According to DFT-r2SCAN, O-doped wurtzite Al0.83Sc0.17N with O on 6.25% of anion sites and charge-compensating vacancies on 2.08% of cation sites (cell and ions relaxed to zero stress, single Al39Sc8N45O3 SQS cell) (remark: not checked against measurements) has a lattice constant a of 3.185 Å and a lattice constant c of 4.989 Å. According to r2SCAN+rVV10, wurtzite AlN with 8.33% Y on the cation sublattice ((0001) film, -2% biaxial strain, one Al44Y4N48 SQS) (remark: not checked against measurements) has a lattice constant a of 3.103 Å and a lattice constant c of 5.090 Å. According to r2SCAN+rVV10, layered hexagonal (held flat) AlN with Zr on 12.5% of the cation sites and compensating vacancies on 4.17% of the cation sites (stress-free, one quasi-random Al40Zr6N48 cell) (remark: not checked against measurements) has a lattice constant a of 3.349 Å and a lattice constant c of 4.252 Å. According to DFT (LDA), Zn-substituted rutile TiO2 (12-f.u. supercell, 1 Zn_Ti, 1 oxygen vacancy) (lowest-energy config. found, stress = 0, SG Pm, ideal rutile axes a ≤ b) (remark: not checked against measurements) has a lattice constant a of 4.564 Å, a lattice constant b of 4.564 Å, a lattice constant c of 2.931 Å, a volume per formula unit of 30.52 Å³ and a largest deviation of a cell angle from 90° of 1.1 degrees.